Formula	Space group	Theory	Mean atomic volume [A^3/atom]
In2BiSb	Cmmm	r2SCAN+rVV10	38.4
CoTiW2S6	P63	r2SCAN+rVV10	16.3
LaFeSiH	P4/nmm	GGA-PBEsol	15.4
TaCO4	P21/c	r²SCAN	13.0
HfWC2	P63/mmc	r²SCAN	11.2
Ti5Co2NiC5	Pmma	GGA-PBEsol	10.2
Ca2SnS4	I-42d	r2SCAN+rVV10	26.6
NbNi3Se5	P-3	r2SCAN+rVV10	17.6
NbO(SeO3)F	P21/c	r2SCAN+rVV10	14.6
ZnScN	P63/mmc	r²SCAN	13.5
Cu4Sc4O9	P21/m	r2SCAN+U	12.2
Ba3Zn3Bi4	Pnna	r²SCAN	34.5